DFT results

| formula | space group | case | functional | remark | result |
|---|---|---|---|---|---|
| tetragonal CaLaCeZn | I4/mmm, #139 | - | PBEsol+U | - | net spin moment 0.31 Bohr magnetons per atom |
| TiIrRhPt | Pmmm | +1.5% uniaxial strain along [100] | SCAN | - | electronic DOS in a window of about ±0.2 eV centered on the Fermi energy 0.400 states/eV per atom; mean magnitude of the group velocity on the Fermi surface 5.633 10⁵ m/s |
| cubic ordered Ta0.5Nb0.5 | Fd-3m, #227 | - | r2SCAN meta-GGA | - | K0 187 GPa |
| orthorhombic Al5BiAs2Se3 | Pmm2, #25 | - | HSE06 hybrid DFT | - | average distance between Bi and its 4 nearest neighbours 2.673 Å |
| monoclinic ordered Sn0.4Si0.6 | Cm, #8 | - | HSE12s | - | volume 25.2 Å^3/atom |
| orthorhombic ordered Ga0.2Al0.8N | Immm, #71 | - | PET-OMat-S (machine-learned potential) | - | lowest zone-centre optic mode frequency (negative when imaginary) 150.2 cm-1; direction-averaged lattice contribution to the thermal conductivity at 300 K 20.86 W/m-K; direction-averaged lattice contribution to the thermal conductivity at 300 K with every element isotopically pure 20.96 W/m-K |
| tetragonal Zn3TiRh4 | P4/mmm, #123 | at the lattice parameters of Al3TiRh4 | r2SCAN meta-GGA | without LO-TO splitting | highest optical phonon frequency at Γ 273 cm-1 |
| hexagonal tantalum nitride (TaN) | P-62m, #189 | - | GGA-PBEsol | - | electronic DOS in a window of about ±0.2 eV centered on the Fermi energy 0.098 states/eV per atom; Drude ħω_p (rms average over x, y and z) 3.266 eV; Drude ħω_p (ab-plane component) 3.262 eV; Drude plasma energy ħω_p along the c axis 3.273 eV; (ρλ)_avg over directions 34.37 10⁻¹⁶ Ω m²; in-plane ρ0 × λ (⊥ c) 33.38 10⁻¹⁶ Ω m² |
| hexagonal BeCd2STe2 | P63mc, #186 | - | GGA-PBEsol | - | lowest zone-centre optic mode frequency (negative when imaginary) 19.20 cm-1; direction-averaged lattice contribution to the thermal conductivity at 300 K 3.038 W/m-K; lattice thermal conductivity perpendicular to the c axis at 300 K 3.838 W/m-K; direction-averaged lattice contribution to the thermal conductivity at 300 K with every element isotopically pure 3.119 W/m-K |
| LuTaN2O | Fmm2 | - | r2SCAN meta-GGA | - | computed VBM–CBM gap 1.81 eV |
| monoclinic CdMg3S2Te2 | Pm, #6 | +1.5% equibiaxial strain in (001) | PET-MAD-S 1.6 (machine-learned potential) | - | strain-induced change in total energy 3.222 meV/atom; average in-plane normal stress (+ tensile, − compressive) 1.160 GPa |
| tetragonal MgHg2Zn2Se5 | I-4m2, #119 | - | GGA-PBEsol | without LO-TO splitting | highest optical phonon frequency at Γ 309 cm-1 |
| trigonal CsNaCd2Sb2 | P-3m1, #164 | - | WC | - | E_form -0.40 eV atom⁻¹ |
| monoclinic Na2AsInTe4 | P2/m, #10 | - | MACE-MPA-0 (machine-learned potential) | - | K0 27 GPa |
| rhombohedral Sc2YAl2N5 | R3m, #160 | -1.5% equibiaxial strain in (0001) | HISS | - | computed direct gap Eg,dir 2.611 eV; strain-induced change in total energy 8.501 meV/atom; average in-plane normal stress (+ tensile, − compressive) -8.787 GPa |
| monoclinic Co2CuAl3 | C2/m, #12 | - | MACE-MPA-0 (machine-learned potential) | - | ΘD (elastic) 536.2 K |
| trigonal magnesium metaphosphate (MgP2O6) | P-31m, #162 | - | MS-PBEl | - | computed direct gap Eg,dir 6.896 eV |
| monoclinic titanium(IV) nitride (Ti3N4) | C2/m, #12 | - | GGA-PBEsol | doubtful: the gap is so narrow that the bands may be inverted | hole effective mass mh* harmonically averaged over directions 0.481 m0 |
| tetragonal SrPb3O4 | I4mm, #107 | - | HSE06 hybrid DFT | - | E_form -1.41 eV atom⁻¹ |
| trigonal BeCdHgS3 | P3m1, #156 | - | HSE03 | - | computed VBM–CBM gap 1.68 eV |
| orthorhombic Ti8Pb3Ge | Imm2, #44 | - | r2SCAN meta-GGA | - | E_form -0.23 eV atom⁻¹ |
| LaZrBiO6 | P312 | - | HSE06 hybrid DFT | - | E_form -2.46 eV atom⁻¹ |
| NbIrGe | P-6m2 | - | GGA-PBEsol | - | elastic tensor component C13 108.4 GPa; elastic tensor component C33 431.0 GPa; elastic tensor component C44 95.17 GPa; Drude ħω_p (rms average over x, y and z) 3.694 eV; Drude ħω_p (ab-plane component) 3.896 eV; Drude plasma energy ħω_p along the c axis 3.251 eV |
| tetragonal Pd7In | I4/mmm, #139 | - | GGA-PBEsol | - | elastic tensor component C33 225.5 GPa; elastic tensor component C44 81.69 GPa; VRH Poisson's ratio 0.373; polycrystalline longitudinal sound velocity 4.668 km s⁻¹; speed of sound (shear waves, polycrystal) 2.099 km s⁻¹; ΘD (elastic) 285.4 K |
| monoclinic Cu2CdSnSTe3 | Cm, #8 | - | rev-vdW-DF2 | - | computed VBM–CBM gap 0.00 eV |
| tetragonal ordered Zr0.5Hf1.5Ta | P4/mmm, #123 | - | rev-vdW-DF2 | - | volume 20.7 Å^3/atom |
| rhombohedral MgHg3SeTe3 | R3m, #160 | +1.6% equibiaxial strain in (0001) | r2SCAN meta-GGA | - | lattice constant a 4.645 Å; lattice parameter c 43.91 Å; density 6.605 g/cc; mean NN distance 2.781 Å; minimum distance from Hg to its nearest neighbors 2.683 Å; maximum first-shell Hg–neighbour separation r_max 2.858 Å |
| γ-CsPbI3 | Pnma | -1.6% uniaxial strain along [100] | HSE06 hybrid DFT | - | lowest zone-centre optic mode frequency (negative when imaginary) 14.88 cm-1 |
| rhombohedral GaAl3P2Sb2 | R3m, #160 | - | GAM | - | volume 25.5 Å^3/atom |
| PtTiCuAl | P42/mmc | - | r2SCAN meta-GGA | - | volume 14.1 Å^3/atom |
| rhombohedral NaScAg2Cl6 | R3, #146 | +0.75% equibiaxial strain in (0001) | HSE06+BSE | - | binding energy E_bind of the lowest momentum-direct exciton 1.154 eV; energy of the first bright exciton 3.296 eV; n(589 nm) with excitonic effects 1.937 |
| monoclinic Ac3LuO4Se2 | Cm, #8 | - | GGA-PBEsol | - | K0 92 GPa |